DFT results

Task: estimate the r2SCAN result for MoO6Sr4 (space group R-3c, #167).
Answer: largest local moment 1.00 μ_B, saturation magnetic polarisation Js 0.00 T and E(lowest non-FM order) − E(FM) -17 meV per magnetic atom